1. a Si dangling bond (backed by three C) near the interface of SiO2 on 4H-SiC(1-100), 0.2 Å into the 4H-SiC from interface 1, total charge 0, reaction: Si• + H2O → Si-OH + H: HSE06 (remark: one path at one site in one model; not checked against measurements) ΔE_IS vs. DB⁰ + H2O(g) -0.19 eV, transition-state energy, E_TS, with the bare neutral dangling bond and H2O in the gas phase as the energy zero 1.05 eV